thiospinel CuNi2S4: calculated and measured properties

Lattice constant a: calculated: PBE 9.597 Å | expt.: 9.52 Å (fletcherite)
Density: calculated: r2SCAN 4.72 g/cm³; r2SCAN+rVV10 4.78 g/cm³; PBE 4.65 g/cm³ | expt.: 4.76 g/cm³ (fletcherite)